Calculated properties

| Compound | Space group | Functional | Mean on site force constant (Ni) [N/m] | Mean on site force constant (Ir) [N/m] |
|---|---|---|---|---|
| Ni-Ir compound NiIr7 | Fm-3m | DFT (r2SCAN) | 126 | 241 |